Computed values

r2SCAN run on CaRu₂Ge₂ in Fddd finished: absorptive part of the interband relative permittivity at 3 eV = 12, absorptive part of the interband relative permittivity at 5 eV = 7.2